{"compound": "dilithium oxide (Li2O)", "space_group": "No. 136", "method": "MACE-MPA-0 (machine-learned potential)", "ΔEf [eV atom⁻¹]": -1.86, "expt.": "Li2O (cubic, Fm-3m): formation enthalpy = -597.9 kJ/mol (298.15 K)"}
{"compound": "Pd2Au2Al", "space_group": "No. 139", "method": "HSE", "remark": "doubtful: it includes the strain energy of another functional's geometry", "ΔEf [eV atom⁻¹]": -0.61}